Computed values

Task: estimate the GGA-PBEsol result for MoCo2Ti [P4/mmm, No. 123] (external pressure of 10 GPa).
Answer: average volume per atom 12.0 A^3/atom

Task: estimate the MACE-MPA-0 (machine-learned potential) result for MoCo2IrSi5 [Cm, No. 8].
Answer: K0 173 GPa

Task: estimate the r2SCAN-L result for Pb5ZnSTe5 [P3m1].
Answer: average electron effective mass 0.48 m_0

Q: What does r²SCAN give for TaRuN [P4/nmm, No. 129]?
A: The formation energy is -0.69 eV atom⁻¹.

Task: estimate the MACE-MPA-0 (machine-learned potential) result for Cu2CdSnS4 [C2, No. 5].
Answer: average volume per atom 21.8 A^3/atom

Q: What does PET-OMAD-S (machine-learned potential) give for In5GaAs4Sb2 [P3m1, No. 156] (remark: without LO-TO splitting)?
A: The highest Γ-point phonon frequency is 239 cm^-1.

In experiments on SnO2 (P42/mnm), the band gap is 3.6 eV (n-type).
Q: What does HSE06@PBE give for SnO2 [Fd-3m, No. 227] (under +1.5% shear between [110] and [001])?
A: The calculated band gap is 3.61 eV.

Q: What does r2SCAN+D3(BJ) give for Pd2Sn3 [P63/mmc, No. 194]?
A: The calculated band gap is 0.00 eV.